DFT results

## Ni(O2)Cl in P-1
DFT (r2SCAN) results
spin-wave stiffness: 176 meV Å²
exchange stiffness constant: 1.2 pJ/m

## trigonal MnSrSbO6 in P312
DFT (r2SCAN) results
spin-wave stiffness: 355 meV Å²
exchange stiffness constant: 2.3 pJ/m

## monoclinic Rb5F6 in C2/m
DFT (r2SCAN) results
spin-wave stiffness: 117 meV Å²
exchange stiffness constant: 0.17 pJ/m

## cubic HfRhBa2O6 in Fm-3m
DFT (r2SCAN) results
spin-wave stiffness: 646 meV Å²
exchange stiffness constant: 1.9 pJ/m

## tetragonal Rh4NiLa2P3 in P-4m2
DFT (r2SCAN) results
spin-wave stiffness: 646 meV Å²
exchange stiffness constant: 1.1 pJ/m

## trigonal MnAg2K3Cl8 in P-3m1
DFT (r2SCAN) results
spin-wave stiffness: 147 meV Å²
exchange stiffness constant: 0.62 pJ/m

## orthorhombic RhNi4La in Cmmm
DFT (r2SCAN) results
spin-wave stiffness: 401 meV Å²
exchange stiffness constant: 4.1 pJ/m

## hexagonal NiCo6As4 in P-6m2
DFT (r2SCAN) results
spin-wave stiffness: 621 meV Å²
exchange stiffness constant: 4.4 pJ/m

## Rb3Li2F6 in Fmmm
DFT (r2SCAN) results
spin-wave stiffness: 114 meV Å²
exchange stiffness constant: 0.26 pJ/m

## Rb3AlF7 in P4/mbm
DFT (r2SCAN) results
spin-wave stiffness: 326 meV Å²
exchange stiffness constant: 0.71 pJ/m

## tetragonal AlNi6Ti in P4/mmm
DFT (r2SCAN) results
spin-wave stiffness: 633 meV Å²
exchange stiffness constant: 1.6 pJ/m

## cubic HfYBa2O6 in Fm-3m
DFT (r2SCAN) results
spin-wave stiffness: 845 meV Å²
exchange stiffness constant: 2.1 pJ/m

## hexagonal Sn3La5S in P63/mcm
DFT (r2SCAN) results
spin-wave stiffness: 585 meV Å²
exchange stiffness constant: 0.71 pJ/m

## TiRuRhSn in F-43m
DFT (r2SCAN) results
spin-wave stiffness: 1090 meV Å²
exchange stiffness constant: 7.0 pJ/m

## kappa-AlCo3C
DFT (r2SCAN) results
spin-wave stiffness: 585 meV Å²
exchange stiffness constant: 13 pJ/m

## triclinic Mn2PbAgCl8 in P-1
DFT (r2SCAN) results
spin-wave stiffness: 152 meV Å²
exchange stiffness constant: 1.9 pJ/m

## monoclinic IrRb2Cs3O6 in C2/m
DFT (r2SCAN) results
spin-wave stiffness: 102 meV Å²
exchange stiffness constant: 0.33 pJ/m

## Sc3MnGa2 in Cmmm
DFT (r2SCAN) results
spin-wave stiffness: 766 meV Å²
exchange stiffness constant: 7.9 pJ/m

## tetragonal Al5Fe2Ti in I4/mmm
DFT (r2SCAN) results
spin-wave stiffness: 255 meV Å²
exchange stiffness constant: 4.0 pJ/m

## D019 Co3Ti in P63/mmc
DFT (r2SCAN) results
spin-wave stiffness: 739 meV Å²
exchange stiffness constant: 20 pJ/m

## Ba3BiRh2O9 in P-3m1
DFT (r2SCAN) results
spin-wave stiffness: 307 meV Å²
exchange stiffness constant: 1.7 pJ/m

## tetragonal CrPdO4 in I41md
DFT (r2SCAN) results
spin-wave stiffness: 121 meV Å²
exchange stiffness constant: 1.6 pJ/m

## hexagonal MnHf6Ge2 in P-62m
DFT (r2SCAN) results
spin-wave stiffness: 543 meV Å²
exchange stiffness constant: 3.2 pJ/m

## tetragonal Fe2DyGe2 in I4/mmm
DFT (r2SCAN) results
spin-wave stiffness: 479 meV Å²
exchange stiffness constant: 12 pJ/m